Crystal & Theory & Ideal work of separation (W$_{sep}$) [J m⁻²] & Minimum distance across the interface d$_{min}$ [angstrom] & Interface dipole Δ [eV] \\
\hline
SiO$_2$(110) [I-42d] on orthorhombic ScAlN$_2$(010) [wurtzite (10-10)], coincidence cell 3 & r2SCAN+rVV10 & 2.30 & 1.70 & 2.47 \\